{"formula": "CO2", "sg": "C2/c", "xc": "r²SCAN", "average electron effective mass [m_e]": 0.70}
{"formula": "K₄InBrCl₄", "sg": "Cm", "case": "-2.4% (001) biaxial strain", "xc": "SOGGA", "remark": "doubtful", "average electron effective mass [m_e]": 0.59}
{"formula": "PbCdZn₂Se₄", "sg": "P3m1", "xc": "HSE", "average electron effective mass [m_e]": 0.72}
{"formula": "ZnLuAlS4", "sg": "I-4", "xc": "GGA-PBEsol", "average electron effective mass [m_e]": 0.76}
{"formula": "La₂Y₂O₄I₃Br", "sg": "I4mm", "xc": "rev-vdW-DF2", "average electron effective mass [m_e]": 0.88}
{"formula": "Hg₂SiTe₄", "sg": "P1", "xc": "TM", "remark": "doubtful", "average electron effective mass [m_e]": 0.20}
{"formula": "cubic ScPb₂TaO₆", "sg": "Fm-3m", "xc": "r²SCAN", "average electron effective mass [m_e]": 0.29}
{"formula": "MgAg₂ZrSe₄", "sg": "I-4", "case": "+1.2% (001) biaxial strain", "xc": "HSE", "average electron effective mass [m_e]": 0.69}